With HSE06, we obtain for F on O's site next to La on Zr's site in monoclinic ZrO2 (space group P21/c) (charge +1, spin 1/2, on the O site with 3 Zr at a mean 2.09 Å, about C1 symmetry, nucleus: O with 1 O at 2.10 Å and 4 Zr at 2.22 to 2.47 Å, 2.1 Å from the atom with the most spin) (remark: a lower, rearranged state exists) a spin-up minus spin-down p occupation in the atom's PAW sphere of 0.393 electrons.